DFT results

Li2ScIO6 (R3)
functional: r2SCAN
I quadrupolar coupling magnitude: 16.4 MHz
highest NQR transition frequency for I: 4.92 MHz